Task: estimate the HSE06 result for P on N's site in wurtzite GaN in P63mc (charge +1, spin 1/2, about C1 symmetry).
Answer: net spin magnetization summed over all Ga sites 0.06 electrons, net spin magnetization summed over all N sites 0.58 electrons and net spin magnetization summed over all P sites 0.35 electrons